Q: What does r²SCAN+rVV10 give for a free-standing (010) film of 4 cation layers cut from polar orthorhombic (Pca21) ZrO2 (polar axis c, bare) (remark: not checked against measurements)?
A: The γ<sub>surf</sub> (mean of both faces) is 2.07 J/m^2, the relative energy with the bulk monoclinic (P21/c) phase set to zero is 902.2 meV per cation, the polymorph energy of the bulk from which the slab was cut, measured from the monoclinic (P21/c) bulk is 34.8 meV per cation and the abs(E<sub>vac</sub>(top face) − E<sub>vac</sub>(bottom face)) is 0.00 eV.

Q: What does DFT (r2SCAN) give for Si on Al's site in Ru2Al3 (space group I4/mmm) (the 2a Al site)?
A: The defect relaxation volume (245-site supercell) is -2.8 Å3, the separation between the defect atom and its nearest Ru neighbour is 2.60 angstrom and the Bader charge of the Si defect atom is 0.36 e.